Computed values

CdAs2 in I4122, -2.25% uniaxial strain along [110], other dimensions held | DD-r2SCANH | calculated band gap E$_{g}$ 0.97 eV [experiment: unstrained CdAs2 (I4122): band gap 1.0 eV (298 K)]
AuCu in Pmma | PBEsol | lowest optical-branch frequency at the BZ center (negative for an imaginary mode) 46.50 cm^-1
AlAcSrO$_{4}$ in I4mm | r2SCAN+D4 | electron band mass 0.54 m₀
W$_{2}$GaCuO$_{6}$ in R3, +1.6% biaxial strain in (0001), no Poisson relaxation | PBEsol (remark: without LO-TO splitting) | highest-frequency Γ mode without LO–TO splitting 601 cm^-1
TiZrSn2As2 in P4mm | LDA | DOS within ~0.2 eV of E$_{F}$ 0.489 states/eV per atom
WSe$_{3}$ in Im$\bar{3}$ | PBEsol | volume per atom 21.7 Å3/atom
Sc$_{2}$Cl$_{2}$I$_{3}$Br in P1 | HSE06+D3(BJ) | lowest optical-branch frequency at the BZ center (negative for an imaginary mode) 47.40 cm^-1
MoCa$_{2}$O$_{5}$ in C2, at 9 gigapascals | HSE06 | lowest optical-branch frequency at the BZ center (negative for an imaginary mode) 162.9 cm^-1